* cubic perovskite SrCrO$_{3}$ in Pm$\bar{3}$m, #221: r²SCAN misfit strain for the best symmetry-preserving match to Ni(001) 8.7 %, minimum matching area on Ni(001) within 2% lattice mismatch 163 Å², lattice mismatch strain with Ni(001) for the best simple match that retains symmetry 8.7 %, misfit strain for the best simple lattice match to Ni(001) 8.7 %
* tetragonal Sr$_{2}$TcO$_{4}$ in I4/mmm, #139: r²SCAN misfit strain for the best symmetry-preserving match to Ni(001) 11.4 %, minimum matching area on Ni(001) within 2% lattice mismatch 30 Å², lattice mismatch strain with Ni(001) for the best simple match that retains symmetry 11.4 %, misfit strain for the best simple lattice match to Ni(001) 11.4 %